Q: What does GW (G0W0 from r2SCAN) give for hexagonal Ba$_3$PN [P6$_3$/mmc]?
A: The computed direct band gap is 1.54 eV, the quasi-particle pole strength at the valence band top is 0.73, the Z$_{CBM}$ is 0.78, the computed band gap with SOC is 1.53 eV and the computed direct band gap with SOC is 1.53 eV.

Task: estimate the DFT-HSE06 result for rhombohedral RaPtH$_6$ [R$\bar{3}$m].
Answer: computed direct band gap 4.26 eV, computed band gap with SOC 3.99 eV and computed direct band gap with SOC 4.16 eV

Task: estimate the DFT-HSE06 result for rhombohedral K$_4$CaBr$_6$ [R$\bar{3}$c].
Answer: computed direct band gap 5.62 eV, computed band gap with SOC 5.45 eV and computed direct band gap with SOC 5.45 eV

Q: What does r2SCAN+rVV10 give for orthorhombic BaGdAgSe$_3$ [Cmcm]?
A: The computed direct band gap is 1.94 eV.

Task: estimate the DFT-HSE06 result for orthorhombic CaMnOSe [Cmc2$_1$].
Answer: computed direct band gap 3.26 eV

Q: What does r2SCAN+U+rVV10 give for monoclinic Cu$_2$GeF$_8$ [C2/m]?
A: The computed direct band gap is 3.32 eV.

Q: What does r2SCAN+rVV10 give for orthorhombic C$_6$H$_{12}$CuN$_2$O$_8$ [Fdd2]?
A: The computed direct band gap is 1.76 eV.

Task: estimate the DFT-HSE06 result for Tl2Ti(IO3)6 [R-3].
Answer: computed direct band gap 3.74 eV, computed band gap with SOC 3.71 eV and computed direct band gap with SOC 3.71 eV

Task: estimate the DFT-HSE06 result for monoclinic C$_{10}$H$_4$Ba$_2$O$_9$ [C2/c].
Answer: computed direct band gap 3.77 eV and computed band gap with SOC 3.75 eV

Task: estimate the DFT-HSE06 result for monoclinic KN$_3$O$_4$ [P2$_1$/c].
Answer: computed direct band gap 4.53 eV and computed band gap with SOC 4.51 eV

Q: What does DFT-HSE06 give for triclinic C$_{16}$H$_{13}$ClO$_2$S [P$\bar{1}$]?
A: The computed direct band gap is 3.48 eV and the computed band gap with SOC is 3.48 eV.

Q: What does r2SCAN+rVV10 give for tetragonal Tl$_5$ICl$_8$ [I$\bar{4}$]?
A: The computed direct band gap is 1.53 eV and the computed band gap with SOC is 1.41 eV.